Computed values

crystal, symmetry, case, method, remark, result
monoclinic gallia, -, Cl on the O site neighboring Ca on the Ga site, r2SCAN, -, ε(+1/+2) − Ev -0.40 eV; ε(0/+1) − Ev -0.10 eV
ZrSiO4, I41/amd, vacancy of Si next to interstitial H, HSE06, the host may rearrange around v_Si–H_i(0); v_Si(0) can rearrange into a lower defect; the host may rearrange around v_Si(0); v_Si can rearrange into a lower defect, association energy (isolated defects minus complex) for neutral defects 5.99 eV
Rb2Sb2Se3S, P1, interstitial H, r2SCAN+rVV10 with HSE06 band edges, -, ε(-1/+1) − Ev 1.20 eV; Ec − ε(-1/+1) 0.95 eV
Nd1 O8 Rb1 W2(001) slab, C2/c, "terminated by O over O and O, from the bulk band edges", HSE06, 4f levels left out, ionization energy 8.2 eV
Hg1 Te4 Zn3(100) slab, Pmn21, "terminated by HgZnTe2 over Te, from the bulk band edges", HSE06, -, ionization energy 5.4 eV
wurtzite gallium(III) nitride, -, interstitial N neighboring As on the N site, HSE06, As_N–N_i(+3) has rearranged away from the named sites, ε(+1/+3) − Ev 1.34 eV; Ec − ε(+1/+3) 1.85 eV
zirconium oxide (ZrO2), P42/nmc, "Ca on the Zr site, growth conditions giving the lowest defect formation energy", r2SCAN with HSE06 band edges, further charges may be stable, defect formation energy E^f for a mid-gap Fermi level 0.33 eV
In3AlSb4, I-42m, "(110) surface, ending in InAlSb2 over Sb, from the bulk band edges", r2SCAN+rVV10, -, conduction band minimum below the vacuum level 4.2 eV